Calculated properties

With HISS, we obtain for osmium substituting for hafnium (OsHf) in monoclinic hafnium oxide (P21/c, no. 14) (spin state with total moment 0 μB for defect charge -2 and 1 μB for defect charge -3) (remark: a lower electronic state was found; one charge is never the lowest (negative U); from an extrapolated curve; such values missed their lab check) a Franck–Condon shift d_FC in charge state -3, from the geometry of charge state -2 of 3.55 eV.